Calculated properties

Calculations on an O atom (bonded to 1 In, 1 Ga and 1 Zn; to 2 In, 1 Ga and 1 Zn without the defect; 3.02 Å from the defect) at an O vacancy holding one H (charge +1; as H on metal; the missing O was bonded to 1 In and 3 Zn; nearest metals Zn at 1.9 Å, Zn at 2.3 Å, In at 2.6 Å, Zn at 2.9 Å and Ga at 3.2 Å) in amorphous InGaZnO4 (cooled at 270 K/ps) with HSE06 on r2SCAN geometries (remark: such values missed their lab check; a learned potential made the glass; includes a lasting rearrangement of the glass) yield an electric quadrupole coupling constant C_Q of the O-17 nucleus of 3.06 MHz.